Calculated properties

crystal, space group, system, functional, remark, result
tetragonal Mn-Fe-Al compound MnFe2Al3(1 0 1) surface, P4/mmm, thickness t = 5.4 Å, N12, -, density of states within about 0.2 eV of the Fermi level 1.000 states/eV per atom; spin polarisation near the Fermi level -39.24 %; largest spin moment on one atom 2.379 μB
tetragonal Ta-Pd compound Ta5Pd(1 1 0) surface, P4/mmm, thickness t = 7.0 Å, DFT-LDA, -, density of states within about 0.2 eV of the Fermi level 1.330 states/eV per atom
orthorhombic Au-Cu-In compound Au3Cu2In(0 1 0) surface, Cmmm, thickness t = 12.9 Å, DFT (PBEsol), -, density of states within about 0.2 eV of the Fermi level 0.317 states/eV per atom
tetragonal La-Zn compound La3Zn2(1 0 1) surface, I4/mmm, thickness t = 7.3 Å, HISS, -, density of states within about 0.2 eV of the Fermi level 0.630 states/eV per atom
rhombohedral Y-Pt-Zn-Al compound Y4PtZn2Al(11-20) surface, R-3m, thickness t = 7.5 Å, DFT-LDA, -, density of states within about 0.2 eV of the Fermi level 0.755 states/eV per atom
tetragonal LaRhGeO(1 0 0) surface, P4/nmm, thickness t = 6.2 Å, DFT (PBEsol), -, density of states within about 0.2 eV of the Fermi level 0.402 states/eV per atom
tetragonal ytterbium nickel germanide (YbNi2Ge2), I4/mmm, -, DFT (PBEsol), -, density of states within about 0.2 eV of the Fermi level 1.495 states/eV per atom
Pd5Cu4, I4/mmm, "(110) surface, 5.7 Å film", HSE06 hybrid DFT, -, density of states within about 0.2 eV of the Fermi level 0.404 states/eV per atom
hexagonal Mg-La-Cu compound MgLaCu(10-10) surface, P-62m, thickness t = 19.8 Å, EV93, -, density of states within about 0.2 eV of the Fermi level 1.040 states/eV per atom
tetragonal Ti-Fe-Ir compound Ti3FeIr2(1 1 0) surface, P4/mmm, thickness t = 4.1 Å, r2SCAN+SOC, -, "density of states within about 0.2 eV of the Fermi level 1.003 states/eV per atom; largest spin moment on one atom 2.688 μB; largest orbital moment on one atom, in size 0.071 μB"
hexagonal Ti-Ni compound Ti7Ni3(10-10) surface, P63mc, thickness t = 13.5 Å, r2SCAN meta-GGA, -, density of states within about 0.2 eV of the Fermi level 1.163 states/eV per atom
orthorhombic Cu2GeSe2Te(1 0 0) surface, Imm2, thickness t = 8.1 Å, WC, -, density of states within about 0.2 eV of the Fermi level 0.104 states/eV per atom
tetragonal Ta-Nb-Ga compound Ta2NbGa2, P4/mbm, -, HSE06 hybrid DFT, -, density of states within about 0.2 eV of the Fermi level 0.258 states/eV per atom
rhombohedral La-In compound La4In3(11-20) surface, R-3, thickness t = 14.6 Å, BEEF-vdW, -, density of states within about 0.2 eV of the Fermi level 1.037 states/eV per atom
monoclinic Pd-Au-Sn compound Pd2Au3Sn2(1 0 0) surface, C2/m, thickness t = 4.6 Å, r2SCAN meta-GGA, -, density of states within about 0.2 eV of the Fermi level 0.511 states/eV per atom
hexagonal Ta2CN(11-20) surface, P-6m2, thickness t = 4.5 Å, DFT-LDA, doubtful, density of states within about 0.2 eV of the Fermi level 0.724 states/eV per atom
LiMgPdSn, F-43m, "(110) surface, 4.5 Å film", DFT (PBEsol), -, density of states within about 0.2 eV of the Fermi level 0.444 states/eV per atom
monoclinic Ge2SbTe4(1 1 0) surface, C2/m, thickness t = 7.8 Å, r2SCAN meta-GGA, -, density of states within about 0.2 eV of the Fermi level 0.463 states/eV per atom
barium magnesium germanide (BaMg2Ge2), -, "(100) slab, thickness of about 9 Å, with substitution of the outermost Mg by Al", DFT (PBEsol), -, density of states within about 0.2 eV of the Fermi level 0.461 states/eV per atom
tetragonal LaRhAsO(1 0 0) surface, P4/nmm, thickness t = 4.1 Å, DFT (PBEsol), -, density of states within about 0.2 eV of the Fermi level 0.862 states/eV per atom
trigonal Sr-Mg-Ag-Zn compound SrMgAg2Zn2, P-3m1, -, r2SCAN meta-GGA, -, density of states within about 0.2 eV of the Fermi level 0.399 states/eV per atom
cubic Mn-Co-Pt-Al compound MnCoPtAl(1 1 0) surface, F-43m, thickness t = 8.4 Å, DFT-LDA, -, density of states within about 0.2 eV of the Fermi level 0.668 states/eV per atom; largest spin moment on one atom 3.820 μB
Ba4Mg3, I4/mmm, "(101) surface, 12.5 Å film", DFT (PBEsol), -, density of states within about 0.2 eV of the Fermi level 1.126 states/eV per atom
tetragonal Ba-Au-Ga compound Ba2Au5Ga(1 0 0) surface, I4mm, thickness t = 9.8 Å, HSE12, -, density of states within about 0.2 eV of the Fermi level 0.257 states/eV per atom
tetragonal yttrium gold telluride (Y5AuTe4), I4/m, -, DFT (PBEsol), -, density of states within about 0.2 eV of the Fermi level 0.403 states/eV per atom
Nb4W3Mo4, -, "(110) film, about 9 Å thick (on the ordered crystal's own axes), with Co for the outermost W", HSEsol, -, density of states within about 0.2 eV of the Fermi level 0.571 states/eV per atom; spin polarisation near the Fermi level -0.21 %; largest spin moment on one atom 1.949 μB
cubic titanium rhodium boride (Ti2Rh6B), Fm-3m, "(1 1 1) facet, thickness t = 9.0 Å", HSE06 hybrid DFT, -, density of states within about 0.2 eV of the Fermi level 0.714 states/eV per atom
MnGaSn, I4/mmm, -, v2-sregTM, -, density of states within about 0.2 eV of the Fermi level 0.456 states/eV per atom; spin polarisation near the Fermi level 32.49 %; largest spin moment on one atom 2.387 μB
Nb2Ir2In, P4/mbm, -, r2SCAN meta-GGA, -, density of states within about 0.2 eV of the Fermi level 0.497 states/eV per atom
rhombohedral Zr3TaC2N2(11-20) surface, R-3m, thickness t = 6.4 Å, HSE06 hybrid DFT, doubtful, density of states within about 0.2 eV of the Fermi level 0.339 states/eV per atom
La3IrAu, Cmcm, "(110) surface, 11.9 Å film", r2SCAN+SOC, -, density of states within about 0.2 eV of the Fermi level 0.920 states/eV per atom
Cu3Au-type TiPt3(3 1 1) surface, -, thickness t = 5.9 Å, DFT (PBEsol), -, density of states within about 0.2 eV of the Fermi level 0.803 states/eV per atom